Calculated properties

A pair made of substitutional O on the P site and substitutional Mg on the Ga site in zinc-blende GaP (charge -2, atom: P with 3 Ga at 2.32 to 2.34 Å and 1 Mg at 2.58 Å, 2.6 Å from the defect) was studied in r²SCAN ΔSCF (remark: such values missed their lab check, which had only other elements; one k-point can split like atoms by about 0.3 eV), where its EB(P 2p) − EB(P 2p, perfect crystal) equals -1.07 eV, its P 2p BE shift due to initial-state effects, relative to the perfect lattice equals -1.12 eV and its final-state term of the P 2p CLS (referenced to the defect-free bulk) equals 0.05 eV.
Y-doped antipolar orthorhombic Pbca HfO2 with 12.5% Y on the cation sites and 3.12% charge-compensating O vacancies on the O sites (clamped to the polar phase's (001) plane at -2% biaxial strain, in its own lowest orientation, one quasi-random Hf28Y4O62 cell) was studied in r²SCAN+rVV10 (remark: not checked against measurements), where its energy relative to the polar orthorhombic Pca2_1 film equals -36.6 meV per formula unit.
the gas-phase dissociative ionization e⁻ + Zr(NH2)3(NMe2) → Zr(NH2)3 + NMe2⁺ (rearranged) + 2 e⁻ was studied in B2GP-PLYP-D3(BJ)//ωB97X-D3(BJ) (remark: not checked against measurements), where its thermochemical threshold at 0 K equals 9.56 eV.
An O atom (bonded to 1 In, 2 Ga and 1 Zn; 2.83 Å from the defect) at an O vacancy holding one H (charge -1; as H on metal; the missing O was bonded to 1 In and 2 Zn; nearest metals Zn at 1.6 Å, Zn at 1.8 Å, In at 1.8 Å, Zn at 2.8 Å and In at 2.9 Å) in amorphous In-Ga-Zn oxide (In:Ga:Zn = 1:1:4) was studied in r²SCAN (remark: such values missed their lab check; a learned potential made the glass; metals trap two of the electrons, and in HSE06 such forms are almost never as stable as charge +1), where its ¹⁷O NMR quadrupolar coupling parameter C_Q equals 3.28 MHz and its asymmetry parameter of the nuclear quadrupole interaction equals 0.26.
An O atom (bonded to 2 In and 1 Ga; 2.63 Å from the defect) at an O vacancy with one H 3.4 Å away (charge -1; as H on metal; the missing O was bonded to 2 In, 1 Ga and 1 Zn; the metals nearest to the vacant site are In at 1.5 Å, In at 1.8 Å, In at 2.6 Å, In at 2.8 Å and Ga at 3.4 Å) in amorphous mixed oxide of indium, gallium and zinc in the atomic proportions 2:3:1 was studied in LAK on r²SCAN geometries (remark: such values missed their lab check; a learned potential made the glass; metals trap two of the electrons, and in HSE06 such forms are almost never as stable as charge +1), where its ¹⁷O NMR quadrupolar coupling parameter C_Q equals 3.87 MHz.
An F atom (bonded to 2 Hf of the surface; F-surface Hf 2.06 to 2.16 Å) of reacted ClF3 (split into ClF (on O) and 2 × F (on Hf)) on bare monoclinic HfO2(001) (coverage 0.95 per nm²) was studied in HSE06 ΔSCF on r²SCAN+rVV10 geometries (remark: its lab check passed, but had no case like this; the surface is metastable, as it has a lower form; other products may be lower), where its binding energy Eb of the fluorine 1s level with respect to the vacuum level of the surface without adsorbates (calibrated to one measured line) equals 690.39 eV.
Within LDA, polar orthorhombic (Pca21) ZrO2 with N on 3.12% of the anion sites and compensating vacancies on 1.56% of the O sites ((001) film at +2% biaxial strain, Zr32O61N2 cell, uniform polarization reversal with the polar and spacer layers swapping roles) (remark: the same calculation in r2SCAN+rVV10 missed its lab check; real films switch at far lower fields) is found to have an ideal coercive field from the steepest point of the switching energy profile, forward of 30.2 MV/cm and an intrinsic coercive field from max. dE/dP along the path, backward switching of 27.6 MV/cm.
B on Mg's site next to Sc on Mg's site in MgO (Fm-3m) (in its lowest form at each charge) was studied in DD-r²SCAN (remark: the supercell may bias an open shell's anisotropy; not checked against measurements), where its lowest eigenvalue of the elastic dipole tensor in charge state +1, with the Fermi level at the VBM (positive for lattice expansion) equals 3.1 eV, its middle eigenvalue of the elastic dipole tensor, charge state +1, EF at the valence band maximum (positive for lattice expansion) equals 3.7 eV and its maximum eigenvalue of the elastic dipole tensor Pij for q = +1 and EF = E_VBM (positive = expansive) equals 12.2 eV.
Within r²SCAN+rVV10, the reaction Ge-Se + CH3OH → Ge-OCH3 + H-Se of one molecule with one Ge-Se bond in glassy GeSe (at one 2.58 Å bond picked as typical, with the attacked Ge bonded to 2 Se and 1 Ge, and the leaving Se to 3 Ge at angles of 92° and 93° to the bond) (remark: barely checked against measurements; a learned potential made the glass; other bonds change too; probably about 0.2 eV too low, to judge by coupled cluster on molecules) is found to have a ΔE‡ relative to the molecule's lowest minimum beside the bond of 1.94 eV.
Within LAK on r²SCAN geometries, an H atom (neighbours Zn at 1.57 Å (which has 3 O), In at 2.16 Å (5 O); nearest O at 2.81 and 2.98 Å) at an O vacancy holding one H (charge 0; as H on metal; the missing O was bonded to 3 In and 1 Zn; nearest metals In at 1.9 Å, In at 2.4 Å, Zn at 2.5 Å, In at 2.6 Å and Zn at 3.6 Å) in amorphous mixed oxide of indium, gallium and zinc in the atomic proportions 4:2:3 (remark: a learned potential made the glass; it may ionize in a larger cell; this form is never the stable one in HSE06) is found to have a spin-up minus spin-down s-electron count in the atomic PAW sphere of 0.025 electrons.
Within PBEsol, Sn_3 on F-terminated TiN(111), F filling every site of the next N layer (lowest form found, unreacted with the surface) (remark: the same calculation in r2SCAN+rVV10 missed its lab check; the program warned about an electronic state; an idealized termination) is found to have a cohesive energy per atom of the adsorbed cluster, including its bonding to the surface, vs. free atoms (positive = bound) of 2.07 eV.
Within RPBE//rev-vdW-DF2, the reaction Rh(acac)3* → Rh(acac)2* + acac* on Rh(211) precovered with 5.6 NH per nm² (1.78 nm² cell, acac: acetylacetonate) (remark: DFT didn't follow the whole path; it binds differently on the clean surface; the clean surface's value is doubtful) is found to have a change in apparent activation energy relative to the clean surface, both measured from the gas phase of 0.94 eV.